DFT results

When the dissociation of adsorbed HCOOH into HCOO* and H* on Ir(211) bearing 1.6 hexafluoroacetylacetonate per nm² (1.82 nm² cell, hfac: hexafluoroacetylacetonate) is calculated with optB88-vdW//rev-vdW-DF2 (remark: not checked against measurements), the reaction energy with each species adsorbed separately is -0.82 eV. We ran DD-r2SCAN on a Si-on-Y substitution adjacent to a Zr-on-Y substitution in cubic Y2O3 (space group Ia-3, No. 206) (global-minimum configuration found for each charge state) (remark: not checked against measurements) and found that its V_rel (q = -1, EF = VBM) is -0.6 Å^3 and its defect relaxation volume in charge state -1 at EF = E_CBM is -5.2 Å^3. We ran rev-vdW-DF2//r2SCAN+rVV10 on the reaction PH3(g) → PH2* + H* (dissociative adsorption) at two bonded surface atoms (bare C and bare C) on diamond (110) (H-terminated apart from the reacting site) (1.07 nm² surface cell) (remark: r2SCAN+rVV10 missed its lab check on barriers) and found that its activation energy with respect to the adsorbed reactant is 0.30 eV, its ΔE‡ measured from the infinitely separated reactants is 0.05 eV, its ΔE‡_rev is 2.32 eV and its energetic span δE, max(Ej − Ei) with state j after state i is 0.30 eV. We ran r²SCAN on C_O with added H near the a-Al2O3/a-InGa3Zn2O8 interface (distance from interface 1 into the amorphous InGa3Zn2O8: 1.0 Å) (remark: one site in one model; includes a wider rearrangement of the stack; the passivant doesn't stay bonded at the defect; an unsure charge correction; not checked against measurements) and found that its energy required to remove the H atom to a free neutral atom at fixed defect charge +3 is 2.45 eV. When the ligand transfer F* + Si(CH3)4 → CH3* + SiF(CH3)3, which hands CH3 to a top Hf atom (originally bonded to 6 F) on HfF4(-111) (1.78 nm² cell) is calculated with r2SCAN+rVV10, the zero-point energy correction to the activation barrier, relative to the adsorbed state is -0.03 eV, the zero-point correction to the apparent activation barrier, measured from the separated reactants is 0.00 eV, the ΔZPE_ads (before reaction) is 0.03 eV and the ZPE(separated products) − ZPE(separated reactants) is -0.05 eV. We ran HSE on a Hg-on-Al substitution in sapphire (Al2O3) (charge +1, spin 1, about C3 symmetry, nucleus: O with 3 Al at 1.84 to 1.97 Å and 1 Hg at 2.06 Å, 2.06 Å from the atom with the most spin, mean of 3 alike) and found that its ¹⁷O hyperfine coupling (Axx + Ayy + Azz)/3 is -18.4 MHz, its A_dip(¹⁷O) (A∥ = A_iso + 2A_dip) is -19.6 MHz, its oxygen-17 quadrupole coupling constant (QCC) is -5.83 MHz, its nuclear quadrupole coupling asymmetry η is 0.50, its ∫(ρ↑ − ρ↓) dV over the atom's Voronoi cell is 0.215 electrons and its l = 0 projected spin population in the atom's PAW sphere is 0.006 electrons. When Al on a lattice site adjacent to N on a lattice site in diamond cubic Si (space group Fd-3m, No. 227) (total spin moment of 0 μB in the 0 charge state and 1 μB in the -1 charge state) is calculated with HSE (remark: such values missed their lab check), the ΔE_rel at q = 0, initial geometry q = -1 is 0.75 eV, the HR factor, q = 0, starting at the q = -1 geometry is 17, the ħΩ (charge 0, 0/-1 configuration coordinate) is 43 meV, the ΔE_rel at q = -1, initial geometry q = 0 is 0.14 eV, the HR factor, q = -1, starting at the q = 0 geometry is 7.6 and the ħΩ (charge -1, 0/-1 configuration coordinate) is 19 meV. We ran PBE0-D3(BJ)//ωB97X-D3(BJ) on the metathesis reaction SiHCl2CH2CH3 + Zn(C2H5)2 → SiHCl(CH2CH3)2 + Zn(C2H5)Cl in the gas phase (remark: not checked against measurements) and found that its ΔrH(298 K) is -75.5 kJ/mol. When the transition state of the gas-phase ligand exchange Rh(hfac)(CO)2 + AlCl3 → RhCl(CO)2 + Al(hfac)Cl2 (singlet path, step 2 of 2; hfac: hexafluoroacetylacetonate) is calculated with ωB97X-D3(BJ), the Al–O distance (bond formed in the reaction) is 1.84 Å and the Mayer bond order of the Al–O bond formed in the reaction is 0.99. When substitutional Ti on the Co sublattice at the Σ5 (310)/[001] STGB in fluorite CoSi2 (one segregated atom for every 0.89 nm² of boundary) is calculated with RPBE (remark: not checked against measurements; a lower, rearranged form isn't counted; the host has moments that may be an artifact; the fracture surfaces are metastable), the Rice-Wang ΔW_sep per solute, most favorable free-surface site on either side of the fracture (< 0 embrittling) is -0.66 eV. When an ordered monolayer of the carboxylic acid C7HF5O2 (R-COOH → RCOO* + H*, R = pentafluorophenyl, H* on a surface anion) on bare wurtzite ZnO(10-10) (3.98 molecules per nm², 2 per cell) is calculated with r2SCAN+rVV10 on rev-vdW-DF2 geometries (remark: this kind of calculation missed its lab check; such changes were mostly too negative), the surface-dipole contribution to the work function change on coating (vacuum-level step, no band bending) is 0.80 eV. We ran r²SCAN on a Ga atom (bonded to 4 O; 2.96 Å from the defect) at an O vacancy holding two H (charge 0; as two H on metals; the missing O was bonded to 2 Ga and 2 Zn; nearest metals Zn at 1.9 Å, Ga at 2.0 Å, Ga at 2.1 Å, Zn at 2.4 Å and Zn at 3.4 Å) in amorphous In-Ga-Zn oxide (In:Ga:Zn = 1:3:2) (remark: not checked against measurements; a learned potential made the glass; with the core hole its sign may differ) and found that its initial-state gallium 1s core-electron binding energy minus its mean value in the film without defects is 0.08 eV and its change in the atom's initial-state Ga 1s binding energy on introducing the defect is -0.13 eV. When the reaction Ti(CH3)Cl3* → Ti(CH2)Cl3* + H* on Al-terminated γ-TiAl(110) precovered with 3.7 CH3CH(CH2)CH3 per nm² (surface cell area 1.37 nm²) is calculated with harmonic transition-state theory on r2SCAN+rVV10//rev-vdW-DF2 (remark: the same calculation in rev-vdW-DF2 missed its lab check on clean surfaces' barriers; the layer rearranges into a higher form than its reference, and a lower one may exist; the barrier may be too high, as the path starts above the reactants' lowest state; the surface itself rearranges; may include a further rebuilding of the surface; the slab's lower magnetic state isn't used; may be too fast, as any rise to the separated fragments isn't counted), the log₁₀ of the forward rate constant kf (s⁻¹) at 200 °C is 8.1, the log₁₀ of the forward rate constant kf (s⁻¹) at 300 °C is 9.0 and the log₁₀ of the forward rate constant kf (s⁻¹) at 400 °C is 9.7. When Be on Zr's site in monoclinic ZrO2 (space group P21/c) (charge -1, spin 1/2, about C1 symmetry, nucleus: Zr with 7 O at 2.03 to 2.38 Å, 2.12 Å from the atom with the most spin) is calculated with HSE (remark: this charge is never the stable one; the isotropic part is numerically unsure by about 3 MHz; the isotropic part lacks core polarization), the smallest-magnitude principal value of the ⁹¹Zr hyperfine tensor is 18.9 MHz, the intermediate-magnitude principal value of the ⁹¹Zr hyperfine tensor is 21.5 MHz and the ⁹¹Zr hyperfine interaction tensor eigenvalue of greatest magnitude is 22.6 MHz. We ran PBEsol + non-self-consistent spin-orbit coupling on rescaled r2SCAN geometries on a free-standing 0.81 nm diameter [100] nanowire of Al3Zr (space group I4/mmm) (D023 structure, 12 atoms per repeat, as Al9Zr3, 300 K, current along the wire) (remark: not checked against measurements; functionals differ widely on its moments; its moments gain little, and may vanish with more k-points) and found that its ballistic conductance for a Fermi level shift of -0.2 eV is 5.78 G₀, its ballistic conductance for a Fermi level shift of -0.1 eV is 5.19 G₀, its ballistic conductance for a Fermi level shift of +0.1 eV is 3.69 G₀ and its ballistic conductance for a Fermi level shift of +0.2 eV is 1.78 G₀. When an F atom (bonded to 3 Mo of the surface; one of 2 alike) of reacted ClF3 (split into Cl (on Mo) and 3 × F (on Mo)) on Mo(110)-(2×1) with 0.5 ML of O in threefold hollow sites (adsorbed at a surface density of 0.89 × 10¹⁴ per cm²) is calculated with RPBE ΔSCF on r2SCAN+rVV10 geometries (remark: not checked against measurements; other products may be lower), the ΔEB(F 1s) + Φ(adsorbate-free surface), relative to the average over 3 F bonded to Cl in gaseous ClF3 is -3.62 eV.